Simulation summary

CsKPbF6 in P3m1 was studied in r2SCAN meta-GGA (remark: doubtful: the cell and its end members may not have kept one structure), where its mixing enthalpy with respect to P-3m1 Cs2PbF6 and P-3m1 K2PbF6 equals 17.03 meV per atom.